{"formula": "L21 AgAuZn2", "xc": "DFT-r2SCAN", "formation energy [eV/atom]": -0.2}